Calculated properties

| formula | case | theory | remark | result |
|---|---|---|---|---|
| amorphous Ta2O5 with 4.7 OH per nm², carrying the product of O-H* + MoO2(acac)2 → O-MoO2(acac)* + Hacac | reaction MoO2(acac)* + H2 → MoHO(OH)(acac)*, 1.27 nm² cell, gas at 10 Pa | transition-state theory on r2SCAN+rVV10 | not checked against measurements; one patch of a glass that a learned potential made; the precursor's own reaction is doubtful; the reference surface relaxed to a lower form; the slab has a lower form; with estimated vibrations | log10 of the prefactor of the reaction from the adsorbed state in s⁻¹ at 250 °C 11.2; lg(k/s⁻¹) for the reaction starting from the adsorbed state, 250 °C -4.0 |
| amorphous RuO₂ film on Ru(0001) bearing 3.8 OH/nm² (model of the native oxide on Ru) | reaction [C5H7O2]* + Ru(EtCp)2 → EtCp* + [C5H7O2]Ru(EtCp)* (Ru(EtCp)2 = bis(ethylcyclopentadienyl)ruthenium) at a full inhibitor layer of acetylacetone (enol) (bound by Hacac + OH* → C5H7O2* + H2O; 2.5 per nm²), less one molecule per cell,, 1.57 nm² cell, gas at 10 Pa | transition-state theory on r2SCAN+rVV10 | not checked against measurements; from a constrained structure, not a true saddle; its electronic state is in doubt; one patch of a glass that a learned potential made; with estimated vibrations | log10 of the prefactor of the reaction from the adsorbed state in s⁻¹ at 250 °C 13.5; lg(k/s⁻¹) for the reaction starting from the adsorbed state, 250 °C -24.1 |
| bare W(110) | reaction Hf(NMe2)4 → C8H23HfN4* + H* (by C-H scission; Hf(NMe2)4 = tetrakis(dimethylamido)hafnium) at a full inhibitor layer of octylphosphonic acid (bound by OctPO3H2 → PC8H18O3* + ½ H2; 5.4 per nm²), 1.48 nm² cell, gas at 10 Pa | transition-state theory on r2SCAN+rVV10 | not checked against measurements; a surface atom is drawn up, over an unknown barrier; from a constrained structure, not a true saddle; its electronic state is in doubt; with estimated vibrations | log10 of the prefactor of the reaction from the adsorbed state in s⁻¹ at 250 °C 8.5; lg(k/s⁻¹) for the reaction starting from the adsorbed state, 250 °C -116.0 |
| clean Mo(110) surface | reaction MoF6 → MoF5* + F* at a full inhibitor layer of butanal (bound by butanal → C4H7O* + ½ H2; 5.9 per nm²), less one molecule per cell,, 1.54 nm² cell, gas at 10 Pa | transition-state theory on r2SCAN+rVV10 | not checked against measurements; from a constrained structure, not a true saddle; other bonds change too; the adsorbed precursor is ionized, so this holds only at about one per cell; the inhibitors move aside, over an unknown barrier; the top may be a constrained point on the way into the layer; with estimated vibrations | log10 of the prefactor of the reaction from the adsorbed state in s⁻¹ at 400 °C 12.2; lg(k/s⁻¹) for the reaction starting from the adsorbed state, 400 °C 8.5 |
| clean Ru(0001) surface | reaction MoO2(acac)2 → MoO(acac)2* + O* (MoO2(acac)2 = bis(acetylacetonato)dioxomolybdenum), 1.57 nm² cell, gas at 10 Pa | transition-state theory on r2SCAN+rVV10 | this method missed its lab check on sticking probabilities; a bond of the adsorbed molecule is much longer than in the gas; an unconfirmed saddle; with estimated vibrations | log10 of the prefactor of the reaction from the adsorbed state in s⁻¹ at 250 °C 13.7; lg(k/s⁻¹) for the reaction starting from the adsorbed state, 250 °C 12.1 |
| amorphous SiO2 with 4.1 OH per nm² | reaction O-H* + Ru(EtCp)2 → O-Ru(EtCp)* + EtCpH (Ru(EtCp)2 = bis(ethylcyclopentadienyl)ruthenium) at a full inhibitor layer of phenylphosphonic acid (bound by PhPO3H2 + OH* → PC6H6O3* + H2O; 3.4 per nm²), 1.45 nm² cell, gas at 10 Pa | transition-state theory on r2SCAN+rVV10 | not checked against measurements; a structure isn't fully relaxed; from a constrained structure, not a true saddle; one patch of a glass that a learned potential made; the slab has a lower form; with estimated vibrations | log10 of the prefactor of the reaction from the adsorbed state in s⁻¹ at 250 °C 11.1; lg(k/s⁻¹) for the reaction starting from the adsorbed state, 250 °C -85.4 |
| clean Pt(111) surface | reaction Hf(NMe2)4 → Hf(NMe2)3* + NMe2* (Hf(NMe2)4 = tetrakis(dimethylamido)hafnium) at a full inhibitor layer of butylphosphonic acid (bound by BuPO3H2 → PC4H10O3* + ½ H2; 4.8 per nm²), 1.67 nm² cell, gas at 10 Pa | transition-state theory on r2SCAN+rVV10 | not checked against measurements; a surface atom is drawn up, over an unknown barrier; from a constrained structure, not a true saddle; the inhibitors move aside, over an unknown barrier; with estimated vibrations | log10 of the prefactor of the reaction from the adsorbed state in s⁻¹ at 250 °C 11.7; lg(k/s⁻¹) for the reaction starting from the adsorbed state, 250 °C -25.6 |
| bare TiN(100) | reaction [C6H6N]* + Mo(MeCp)(CO)2(NO) → [C6H6N]Mo(MeCp)(CO)(NO)* + CO (Mo(MeCp)(CO)2(NO) = dicarbonyl(methylcyclopentadienyl)(nitrosyl)molybdenum) at a full inhibitor layer of aniline (bound by aniline → C6H6N* + ½ H2; 4.5 per nm²), 1.78 nm² cell, gas at 10 Pa | transition-state theory on r2SCAN+rVV10 | not checked against measurements; from a constrained structure, not a true saddle; its electronic state is in doubt; with estimated vibrations | log10 of the prefactor of the reaction from the adsorbed state in s⁻¹ at 250 °C 10.5; lg(k/s⁻¹) for the reaction starting from the adsorbed state, 250 °C -29.0 |
| clean Ir(111) surface | reaction MoCl5 → MoCl5* (between the inhibitors) at a full inhibitor layer of (dimethylamino)trimethylsilane (bound by SiMe3(NMe2) → SiC5H14N* + ½ H2; 1.9 per nm²), 1.59 nm² cell, gas at 10 Pa | transition-state theory on r2SCAN+rVV10 | not checked against measurements; from a constrained structure, not a true saddle; the adsorbed precursor is ionized, so this holds only at about one per cell; the inhibitors move aside, over an unknown barrier; the top may be a constrained point on the way into the layer; the top may be too high; with estimated vibrations | log10 of the prefactor of the reaction from the adsorbed state in s⁻¹ at 400 °C 11.4; log10 of forward reaction events per site per second at 400 °C, disregarding the reverse reaction 4.1 |
| hydroxylated (1̄11) surface of monoclinic HfO₂ with terminal and bridging OH coverages of 2.3 and 2.3 nm⁻², respectively | reaction O-[C3H9Si]* + HfCl4 → O-HfCl3* + [C3H9Si]Cl at a full inhibitor layer of (dimethylamino)trimethylsilane (bound by SiMe3(NMe2) + H* → SiC3H9* + C2H7N; 3.1 per nm²), less one molecule per cell,, 1.31 nm² cell, gas at 10 Pa | transition-state theory on r2SCAN+rVV10 | not checked against measurements; the reference layer relaxed to a lower form; with estimated vibrations | log10 of the prefactor of the reaction from the adsorbed state in s⁻¹ at 250 °C 13.1; lg(k/s⁻¹) for the reaction starting from the adsorbed state, 250 °C -1.3 |
| native cobalt oxide, modelled as wurtzite CoO(0001) with 5.7 bridging OH/nm² | reaction Ru(PhEt)(Et-chd) → C16H21Ru* + H* (by C-H scission, and then H2O leaves to the gas, taking the surface's OH with it; Ru(PhEt)(Et-chd) = (1-ethyl-1,4-cyclohexadiene)(ethylbenzene)ruthenium), 1.40 nm² cell, gas at 10 Pa | transition-state theory on r2SCAN+rVV10 | this method missed its lab check on sticking probabilities; a lower path may exist; crowded by its periodic images; with estimated vibrations | log10 of the prefactor of the reaction from the adsorbed state in s⁻¹ at 250 °C 13.7; lg(k/s⁻¹) for the reaction starting from the adsorbed state, 250 °C 1.6 |
| bare Cu(111) | reaction [C6H5N]H* + Al(iBu)3 → [C6H5N]Al(iBu)2* + isobutane (Al(iBu)3 = triisobutylaluminium) at a full inhibitor layer of aniline (bound by aniline → C6H6N* + ½ H2; 5.4 per nm²), less one molecule per cell,, 1.48 nm² cell, gas at 10 Pa | transition-state theory on r2SCAN+rVV10 | not checked against measurements; a lower path may exist; from a constrained structure, not a true saddle; with estimated vibrations | log10 of the prefactor of the reaction from the adsorbed state in s⁻¹ at 250 °C 13.2; lg(k/s⁻¹) for the reaction starting from the adsorbed state, 250 °C -14.9 |
| SiC (4H polytype, (0001) surface, one OH bound to each top Si) | reaction O-H* + Ru(PhEt)(Et-chd) → O-Ru(Et-chd)(PhEt·H)* (Ru(PhEt)(Et-chd) = (1-ethyl-1,4-cyclohexadiene)(ethylbenzene)ruthenium), 0.98 nm² cell, gas at 10 Pa | transition-state theory on r2SCAN+rVV10 | this method missed its lab check on sticking probabilities; a lower path may exist; crowded by its periodic images; on the hexagonally stacked one of this polytype's two terraces; with estimated vibrations | log10 of the prefactor of the reaction from the adsorbed state in s⁻¹ at 250 °C 11.7; lg(k/s⁻¹) for the reaction starting from the adsorbed state, 250 °C -8.8 |
| bare Si-Co-Si-terminated CoSi₂(111) surface | reaction [C6H5N]H* + Hf(NMe2)4 → [C6H5N]Hf(NMe2)3* + HNMe2 (Hf(NMe2)4 = tetrakis(dimethylamido)hafnium) at a full inhibitor layer of aniline (bound by aniline → C6H6N* + H*; 3.6 per nm²), 1.10 nm² cell, gas at 10 Pa | transition-state theory on r2SCAN+rVV10 | not checked against measurements; from a constrained structure, not a true saddle; with estimated vibrations | log10 of the prefactor of the reaction from the adsorbed state in s⁻¹ at 250 °C 7.4; lg(k/s⁻¹) for the reaction starting from the adsorbed state, 250 °C -44.6 |
| hydroxylated rutile SnO₂(110), with 4.7 terminal OH and 4.7 bridging OH per nm² | reaction O-H* + MoOCl4 → O-MoCl4(OH)*, 1.29 nm² cell, gas at 10 Pa | transition-state theory on r2SCAN+rVV10 | this method missed its lab check on sticking probabilities; a lower, reacted state exists; includes a surface proton's move; other bonds change too; sensitive to the slab's thickness; the saddle may be that of another motion; with estimated vibrations | log10 of the prefactor of the reaction from the adsorbed state in s⁻¹ at 250 °C 12.6; lg(k/s⁻¹) for the reaction starting from the adsorbed state, 250 °C 4.6 |
| clean Co(0001) surface | reaction Ru(chd)(CO)3 → Ru(CO)3* + chd* (Ru(chd)(CO)3 = tricarbonyl(1,3-cyclohexadiene)ruthenium), 0.84 nm² cell, gas at 10 Pa | transition-state theory on r2SCAN+rVV10 | this method missed its lab check on sticking probabilities; from a constrained structure, not a true saddle; with estimated vibrations | log10 of the prefactor of the reaction from the adsorbed state in s⁻¹ at 250 °C 13.2; lg(k/s⁻¹) for the reaction starting from the adsorbed state, 250 °C 4.1 |
| Si₀.₅Ge₀.₅(100)-(2×1):H (1 H per dimer atom) | reaction Si-H* + MoOCl4 → Si-(MoOCl4·H)*, 1.22 nm² cell, gas at 10 Pa | transition-state theory on r2SCAN+rVV10 | this method missed its lab check on sticking probabilities; a higher saddle may lie on the way; an electron probably moves on adsorption; one random arrangement of the alloy; with estimated vibrations | log10 of the prefactor of the reaction from the adsorbed state in s⁻¹ at 250 °C 11.9 |
| (NH₂ + H)/Si(100)-(2×1) (1 NH₂ and 1 H per dimer, all NH₂ on the same side of the row) | reaction Ru(tmm)(CO)3 → Ru(tmm)(CO)2* + CO (Ru(tmm)(CO)3 = tricarbonyl(trimethylenemethane)ruthenium) at a full inhibitor layer of butanethiol (bound by BuSH + NH2* → C4H9S* + NH3; 3.4 per nm²), less one molecule per cell,, 1.18 nm² cell, gas at 10 Pa | transition-state theory on r2SCAN+rVV10 | not checked against measurements; an unconfirmed saddle; with estimated vibrations | log10 of the prefactor of the reaction from the adsorbed state in s⁻¹ at 250 °C 13.7; lg(k/s⁻¹) for the reaction starting from the adsorbed state, 250 °C -4.8 |
| a-Al₂O₃ at 7.2 OH nm⁻² with surface-bound O-Co(CO)₂* from the CpCo(CO)2 + O-H* ligand-exchange step with cyclopentadiene elimination | reaction Co(CO)2* + H2 → Co(CO)(H2)* + CO (with the co-reactant's H-H bond parted), 1.11 nm² cell, gas at 10 Pa | transition-state theory on r2SCAN+rVV10 | not checked against measurements; a higher saddle may lie on the way; one patch of a glass that a learned potential made; the products lie above the transition state; the saddle covers only an earlier part of the step; the slab has a lower form | log10 of the prefactor of the reaction from the adsorbed state in s⁻¹ at 250 °C 10.8 |